DFT results

At the optB88-vdW//rev-vdW-DF2 level, CH$_3$CH$_2$NHCH$_3$* → CH$_3$CHNHCH$_3$* + H* on Ru(0001) (remark: the same calculation in rev-vdW-DF2 missed its lab check) shows a barrier height from the adsorbed reactant to the transition state of 0.67 eV and an E$_{TS}$ relative to the gas-phase reactant of -0.79 eV.
According to RPBE//rev-vdW-DF2, IrCl* → Ir* + Cl* on Si-precovered Ir(111) (16.5 Si/nm²) (cell cross-section 1.03 nm^2) (remark: the surface itself rearranges; the layer rearranges into a lower form than its reference; an adsorbed state may be short-lived; the layer has a lower arrangement that the search missed; the saddle has no imaginary mode on a rigid slab; counts from the reactant's rearranged layer; the top may be too high, as its layer is in a higher form than the reactant's; the layer is metastable) has a barrier height from the adsorbed reactant to the transition state of 0.40 eV.
According to rev-vdW-DF2, the dissociation step H$_2$(a) → 2 H(a) over Rh(111) with an adlayer of 2.0 CH$_2$CHCH$_2$ per nm² (cell cross-section 1.01 nm^2) (remark: this method missed its lab check on clean surfaces' barriers; it may split as it lands) has a barrier height from the adsorbed reactant to the transition state of 0.01 eV.
According to optB88-vdW//rev-vdW-DF2, the reaction CpH* → (Cp)* + H* on Si-terminated tetragonal MoSi2(112) (remark: the same calculation in rev-vdW-DF2 missed its lab check) has a barrier height from the adsorbed reactant to the transition state of 1.20 eV and an E$_{TS}$ relative to the gas-phase reactant of -0.65 eV.